DFT results

amorphous-phase InGaZnO₄, O atom (neighbours Ga at 1.86 Å (which has 4 O), Zn at 1.99 Å (4 O), In at 2.14 Å (6 O); 2.71 Å from the defect) at an O vacancy (charge 0; the missing O was bonded to 3 In and 1 Zn; nearest metals In at 1.5 Å, In at 2.0 Å, In at 2.4 Å, Zn at 2.5 Å and Zn at 3.1 Å), convolved with a 1 eV broadening function, energies calibrated on the observed peak of ZnO by r2SCAN with a full core hole (remark: not checked against measurements; a learned potential made the glass) -> O K-edge absorption cross section at the 1st of 2 peaks 1.11 Mb, O K-edge XANES peak height (absolute cross section, 2nd of 2 peaks) 0.66 Mb